Computed values

We ran r2SCAN on ScTi3N [Pm-3m] (no spin) and found that its enthalpy of formation is -0.70 eV atom⁻¹.